DFT results

CsRbNaP (P-3m1)
functional: r2SCAN+rVV10
Cs 5p PDOS per atom integrated over occupied states: 5.9
mean energy of the filled cesium 5p states measured from the valence band edge: -9.61 eV
Rb 4p PDOS per atom integrated over occupied states: 6.0
mean energy of the filled rubidium 4p states measured from the valence band edge: -12.00 eV
P 3p PDOS per atom integrated over occupied states: 4.8
mean energy of the filled phosphorus 3p states measured from the valence band edge: -0.34 eV